With HSE06, we obtain for Be2Li3NaS3Te [Cm, #8] (remark: doubtful: the cell and its end members may not have kept one structure) an enthalpy of mixing ΔH_mix from the Cm end members NaLi3Be2S4 and NaLi3Be2Te4 of 13.73 meV atom⁻¹.